First-principles data

Compound & Symmetry & Theory & Result \\
\hline
C22H18CuEr2N2O18 & P-1 & r2SCAN+rVV10 shifted to the HSE06 gap & refractive index in the long-wavelength limit 1.68; electronic dielectric constant 2.82; real refractive index (589 nm) 1.70; optical anisotropy Δn in the long-wavelength limit 0.220; birefringence value (Δn) at λ = 589 nm 0.238; Abbe value 39 \\
SrBiPuO₆ & P3̄1c & r2SCAN shifted to the HSE06 gap & refractive index in the long-wavelength limit 2.27; electronic dielectric constant 5.15; real refractive index (589 nm) 2.44; optical anisotropy Δn in the long-wavelength limit 0.316; birefringence value (Δn) at λ = 589 nm 0.431; Abbe value 7.0 \\
C₂₀H₂₆N₄O₆ & P1̄ & r2SCAN+rVV10 shifted to the HSE06 gap & refractive index in the long-wavelength limit 1.68; electronic dielectric constant 2.83; real refractive index (589 nm) 1.71; optical anisotropy Δn in the long-wavelength limit 0.297; birefringence value (Δn) at λ = 589 nm 0.324; Abbe value 35 \\
C₆H₁₄N₄O₆Zn & P1̄ & r2SCAN+rVV10 shifted to the HSE06 gap & refractive index in the long-wavelength limit 1.59; electronic dielectric constant 2.53; real refractive index (589 nm) 1.61; optical anisotropy Δn in the long-wavelength limit 0.143; birefringence value (Δn) at λ = 589 nm 0.149; Abbe value 55 \\
CsK₂Au₃Bi₂ & R3̄m & r2SCAN shifted to the HSE06 gap with spin–orbit coupling & refractive index in the long-wavelength limit 3.37; electronic dielectric constant 11.4; real refractive index (589 nm) 4.17; optical anisotropy Δn in the long-wavelength limit 0.017; birefringence value (Δn) at λ = 589 nm 0.274; direct optical absorption onset E_onset at 1 μm⁻¹ 1.07 eV \\
MgHgCd₂Se₄ & I4̄2m & r2SCAN+rVV10 shifted to the HSE06 gap & refractive index in the long-wavelength limit 2.50; electronic dielectric constant 6.25; real refractive index (589 nm) 2.75; optical anisotropy Δn in the long-wavelength limit 0.008; birefringence value (Δn) at λ = 589 nm 0.011; direct optical absorption onset E_onset at 1 μm⁻¹ 1.63 eV \\
CoTeO₄ & P2₁/c & r2SCAN+U shifted to the HSE06 gap & refractive index in the long-wavelength limit 2.11; electronic dielectric constant 4.46; real refractive index (589 nm) 2.21; optical anisotropy Δn in the long-wavelength limit 0.121; birefringence value (Δn) at λ = 589 nm 0.123; direct optical absorption onset E_onset at 1 μm⁻¹ 2.75 eV \\
NaYW2O8 & I-4 & r2SCAN shifted to the HSE06 gap & refractive index in the long-wavelength limit 2.01; electronic dielectric constant 4.04; real refractive index (589 nm) 2.05; optical anisotropy Δn in the long-wavelength limit 0.049; birefringence value (Δn) at λ = 589 nm 0.053; Abbe value 36 \\
RbH₃ & R3m & r2SCAN shifted to the HSE06 gap & refractive index in the long-wavelength limit 1.55; electronic dielectric constant 2.41; real refractive index (589 nm) 1.60; optical anisotropy Δn in the long-wavelength limit 0.128; birefringence value (Δn) at λ = 589 nm 0.147; Abbe value 16 \\
BaVWO₆ & C2 & r2SCAN+U shifted to the HSE06 gap & refractive index in the long-wavelength limit 2.03; electronic dielectric constant 4.14; real refractive index (589 nm) 2.10; optical anisotropy Δn in the long-wavelength limit 0.197; birefringence value (Δn) at λ = 589 nm 0.238; Abbe value 16 \\
RbAgCoBr₅ & C2/c & r2SCAN+U+rVV10 shifted to the HSE06 gap & refractive index in the long-wavelength limit 3.03; electronic dielectric constant 9.20; real refractive index (589 nm) 1.85; optical anisotropy Δn in the long-wavelength limit 2.360; birefringence value (Δn) at λ = 589 nm 1.006; direct optical absorption onset E_onset at 1 μm⁻¹ 0.87 eV \\
KSr₂PuBr₈ & P2/m & r2SCAN+rVV10 shifted to the HSE06 gap & refractive index in the long-wavelength limit 1.67; electronic dielectric constant 2.79; real refractive index (589 nm) 1.69; optical anisotropy Δn in the long-wavelength limit 0.028; birefringence value (Δn) at λ = 589 nm 0.030; Abbe value 45 \\
AgPS3 & C2/m & r2SCAN shifted to the HSE06 gap & refractive index in the long-wavelength limit 2.40; electronic dielectric constant 5.77; real refractive index (589 nm) 2.57; optical anisotropy Δn in the long-wavelength limit 0.222; birefringence value (Δn) at λ = 589 nm 0.292; direct optical absorption onset E_onset at 1 μm⁻¹ 2.67 eV \\
RbAlAs₂O₇ & P1̄ & r2SCAN shifted to the HSE06 gap & refractive index in the long-wavelength limit 1.67; electronic dielectric constant 2.80; real refractive index (589 nm) 1.69; optical anisotropy Δn in the long-wavelength limit 0.032; birefringence value (Δn) at λ = 589 nm 0.034; Abbe value 56 \\
C₁₄H₁₀CdN₁₂S₂ & C2/c & r2SCAN+rVV10 shifted to the HSE06 gap & refractive index in the long-wavelength limit 1.81; electronic dielectric constant 3.29; real refractive index (589 nm) 1.87; optical anisotropy Δn in the long-wavelength limit 0.371; birefringence value (Δn) at λ = 589 nm 0.407; Abbe value 22 \\
Rb₂Sc₂SnS₆ & C2/m & r2SCAN+rVV10 shifted to the HSE06 gap & refractive index in the long-wavelength limit 2.29; electronic dielectric constant 5.26; real refractive index (589 nm) 2.48; optical anisotropy Δn in the long-wavelength limit 0.200; birefringence value (Δn) at λ = 589 nm 0.323; direct optical absorption onset E_onset at 1 μm⁻¹ 2.67 eV \\
C10H14S2 & C2/c & r2SCAN+rVV10 shifted to the HSE06 gap & refractive index in the long-wavelength limit 1.77; electronic dielectric constant 3.13; real refractive index (589 nm) 1.81; optical anisotropy Δn in the long-wavelength limit 0.182; birefringence value (Δn) at λ = 589 nm 0.207; Abbe value 28 \\
HgCrIO6 & P312 & r2SCAN shifted to the HSE06 gap & refractive index in the long-wavelength limit 2.15; electronic dielectric constant 4.64; real refractive index (589 nm) 2.27; optical anisotropy Δn in the long-wavelength limit 0.139; birefringence value (Δn) at λ = 589 nm 0.203; direct optical absorption onset E_onset at 1 μm⁻¹ 2.41 eV \\
Na₃UF₇ & Cm & r2SCAN+U shifted to the HSE06 gap & refractive index in the long-wavelength limit 1.43; electronic dielectric constant 2.04; real refractive index (589 nm) 1.44; optical anisotropy Δn in the long-wavelength limit 0.017; birefringence value (Δn) at λ = 589 nm 0.018; Abbe value 69 \\
C₅H₄MgN₂O₅ & P2₁ & r2SCAN+rVV10 shifted to the HSE06 gap & refractive index in the long-wavelength limit 1.71; electronic dielectric constant 2.93; real refractive index (589 nm) 1.75; optical anisotropy Δn in the long-wavelength limit 0.271; birefringence value (Δn) at λ = 589 nm 0.307; Abbe value 25 \\
Fe₃(BO₃)F₃ & P6₃/m & r2SCAN+U shifted to the HSE06 gap & refractive index in the long-wavelength limit 1.68; electronic dielectric constant 2.81; real refractive index (589 nm) 1.70; optical anisotropy Δn in the long-wavelength limit 0.040; birefringence value (Δn) at λ = 589 nm 0.043; Abbe value 45 \\
Li5(PO4)F2 & Amm2 & r2SCAN shifted to the HSE06 gap & refractive index in the long-wavelength limit 1.51; electronic dielectric constant 2.29; real refractive index (589 nm) 1.52; optical anisotropy Δn in the long-wavelength limit 0.011; birefringence value (Δn) at λ = 589 nm 0.011; Abbe value 93 \\
Ac2TeSF2 & P-3m1 & r2SCAN shifted to the HSE06 gap & refractive index in the long-wavelength limit 2.32; electronic dielectric constant 5.38; real refractive index (589 nm) 2.46; optical anisotropy Δn in the long-wavelength limit 0.085; birefringence value (Δn) at λ = 589 nm 0.070; direct optical absorption onset E_onset at 1 μm⁻¹ 2.40 eV \\
TlMnCrS3 & P21/m & r2SCAN shifted to the HSE06 gap & refractive index in the long-wavelength limit 2.85; electronic dielectric constant 8.10; real refractive index (589 nm) 3.49; optical anisotropy Δn in the long-wavelength limit 0.138; birefringence value (Δn) at λ = 589 nm 0.181; direct optical absorption onset E_onset at 1 μm⁻¹ 1.91 eV \\